| compound | case | functional | remark | surface stress along the cell's 7.67 Å edge (positive if tensile) [N/m] | surface stress perpendicular to the cell's 7.67 Å edge (positive if tensile) [N/m] | magnitude of the shear surface stress along the cell's 7.67 Å edge [N/m] |
|---|---|---|---|---|---|---|
| free-standing fluorite (Fm-3m) CeO<sub>2</sub>(111) slab with 5 cation layers | each surface carrying 1 added H<sub>2</sub>O per 51 Å² | r²SCAN+rVV10 | not checked against measurements | 3.32 | 3.24 | 0.03 |